DFT-PBE predicts that a (100)-oriented surface of SrAl₄ [I4/mmm] (6.7 Å film) (remark: doubtful) has a N(E) within ~0.2 eV of E_F of 0.577 states/eV per atom.
DFT (LDA) gives a (110)-oriented surface of MgO [F4̄3m] (6.4 Å film) a surface energy of 1.59 J m⁻². Experimentally, MgO (Fm-3m) has a mean surface energy of 1 J/m² (298 K, in vacuum or inert gas).
DFT (LDA) predicts that a (010)-oriented surface of Pt₂AuAg [C2/m] (4.2 Å film) has a WF of 5.19 eV.
PET-OMat-S (machine-learned potential) gives a two-dimensional (2D) nanosheet of CrNbS₄ [Cm] (1 layer) (remark: doubtful: it includes the strain energy of another functional's geometry) a formation enthalpy of -0.83 eV/atom.
DFT-PBE gives P incorporated on the O sublattice (PO) (site 1 of 2) in YInO₃ [R32] (1 in 18) a lattice parameter a of 5.709 angstrom, a length of lattice vector c of 15.94 angstrom, a ⟨d_NN⟩ (dopant site, 4-fold coordination) of 2.792 angstrom and a ΔV/V (per-atom volumes) of 6.137 %.
DFT-r2SCAN gives a two-dimensional (2D) nanosheet of orthorhombic SnS [Pnma] (3 layers) a valence band maximum below the vacuum level of 4.49 eV. In experiments on SnS (Pnma), the ionisation energy is 4.71 eV (single crystal, 300 K, XPS).
PET-OMat-S (machine-learned potential) gives a (010)-oriented surface of PtNiSi₂ [Pmn2₁] (5.4 Å film) a surface energy of 1.59 J m⁻².
DFT-PBE predicts that a (100)-oriented surface of Ga₅AsSb₄ [Imm2] (8.7 Å film) has an average nearest-neighbor distance of 2.600 angstrom, a slab thickness between the outermost nuclei of 7.193 angstrom and a separation of the closest pair of atoms of 2.464 angstrom.
DFT-PBE gives LiAg₂ [P3̄m1] a lattice parameter a of 2.906 angstrom and a length of lattice vector c of 6.953 angstrom.
DFT-PBEsol gives a (101̄0)-oriented surface of MgZn₅O₆ [P31m] (4.9 Å film) a surface energy of 1.09 J m⁻².
rev-vdW-DF2 gives a two-dimensional (2D) nanosheet of InGaSe₂ [P3m1] (1 layer) (remark: doubtful) an electron affinity χ of 4.75 eV.
DFT (LDA) predicts that a (100)-oriented surface of CdZn₂S₂Se [I4̄m2] (7.9 Å film) (remark: doubtful: it includes the strain energy of another functional's geometry) has a surface energy of 0.55 J m⁻².